Within r2SCAN+rVV10, LaCoSb2 (space group P4/nmm) (elements: Co and Sb) (remark: another defect is cheaper) is found to have an energy cost of the most favourable interchange of one cobalt atom and one antimony atom of 3.59 eV.